formula  symmetry  method  result  measured
tetragonal AcCuSb2  P4/nmm  r2SCAN+rVV10  lowest plasma frequency of any direction 1.24 eV; highest plasma frequency of any direction 5.95 eV; root-mean-square Fermi velocity 8.11 10⁵ m/s; resistivity times mean free path 22.0 10⁻¹⁶ Ω m²; resistivity times mean free path, along the best axis 15.7 10⁻¹⁶ Ω m²; resistivity times mean free path, along the worst axis 109.6 10⁻¹⁶ Ω m²  -
Tm4RhHg3  P4/mmm  DFT-PBEsol  energy of formation -0.65 eV/atom  -
CsH  P63/mmc  r2SCAN+rVV10  calculated least direct gap 2.42 eV  CsH (Fm-3m): band gap 4.4 eV (at zero pressure)
RaSrMg2S4  Cm  r2SCAN+rVV10  volume 25.5 Å³/atom  -